Calculated properties

Calculations on RaLaFe2O5 (space group No. 51) with DFT-r2SCAN yield a magnetic moment per atom of 0.00 μ_B/atom.
With DFT-r2SCAN, we obtain for Fe5Co2B2 (space group No. 141) a magnetic moment per atom of 1.85 μ_B/atom.
Calculations on Ti6SnN3 (space group Cmc21) with DFT-r2SCAN yield a magnetic moment per atom of 0.00 μ_B/atom.
Calculations on Pt4InSn (space group Amm2) with DFT-r2SCAN yield a magnetic moment per atom of 0.00 μ_B/atom.
With DFT-r2SCAN, we obtain for YNiAl (space group No. 189) a magnetic moment per atom of 0.00 μ_B/atom.
With DFT-r2SCAN, we obtain for Er4Ir7Ga6 (space group No. 229) (remark: 4f moments left out) a magnetic moment per atom of 0.00 μ_B/atom.
Calculations on rock-salt hafnium(III) nitride (space group No. 225) with DFT-r2SCAN yield a magnetic moment per atom of 0.00 μ_B/atom.
With DFT-r2SCAN, we obtain for Ta3Re3Si2B (space group No. 189) a magnetic moment per atom of 0.00 μ_B/atom.